Simulation summary

Calculations on a pair of neutral N and Re atoms in vacuum (lowest electronic state found, relative to the separated-atom limit) with scalar-relativistic CCSD(T) (remark: not checked against measurements) yield an interaction energy ΔE_int at 0.6 Å of 429.2 eV and an interaction energy ΔE_int at 0.7 Å of 240.3 eV.